When a neutral Pd vacancy in Pd5Pb3 (Pmma) (Pd-rich) is calculated with r2SCAN meta-GGA, the formation energy is 0.05 eV.

We ran r2SCAN+rVV10 on the (100) surface plane of CNS$_2$F$_5$ (P$\bar{1}$) and found that its surface formation energy is 0.12 J m⁻².

When tetragonal GeS$_2$ (I$\bar{4}$2d) is calculated with r2SCAN+rVV10, the ρ is 3.25 g cm⁻³, the decomposition energy ΔE$_d$ (compound minus competing phases) is -118 meV atom⁻¹ and the cohesive energy per atom is 3.80 eV/atom. In the lab, GeS2 (phase not stated) shows a density of 3.01 g/cm³ and a cohesive energy of 3.63 eV per atom (heats of formation).

We ran r2SCAN+U on KLi$_8$CuCo$_5$Si$_5$O$_{20}$ (Pc) and found that its maximum on-site magnetic moment is 2.52 Bohr magnetons, its magnetization is 0.00 T and its energy gain of the FM state over the most stable alternative spin configuration is -4 meV per magnetic atom.

We ran r2SCAN meta-GGA on the (010) surface plane of ε-Cu$_3$Sn (Cmcm) and found that its DFT-r2SCAN adsorption energy of atomic sulfur is -1.17 eV.

We ran r2SCAN meta-GGA on the (122) surface of TiNb3Re2B4 (Amm2) and found that its surface formation energy is 3.23 J m⁻².

We ran r2SCAN meta-GGA on HfCu6Ga6 (Immm) and found that its bulk modulus B$_0$ is 133 GPa.

When HfNb$_2$Al$_2$C$_2$ (hafnium niobium aluminum carbide) (P$\bar{3}$m1) is calculated with r2SCAN meta-GGA, the formation energy is -0.56 eV/atom.

When a neutral Ga vacancy in Bi3Ga5O12 (Ia-3d) is calculated with r2SCAN meta-GGA, the M$_{tot}$(with vacancy) − M$_{tot}$(pristine) is 1 Bohr magnetons.

When BSF (P$\bar{3}$m1) is calculated with HSE06 hybrid DFT, the calculated minimum direct band gap is 5.78 eV.

When the (0001) surface of Li4IrPtGa2 (R3m) is calculated with r2SCAN meta-GGA, the surface formation energy is 0.74 J m⁻².

When the (105) surface plane of Hf$_2$N (hafnium nitride) (I4$_1$/amd) is calculated with r2SCAN meta-GGA, the surface formation energy is 2.47 J m⁻².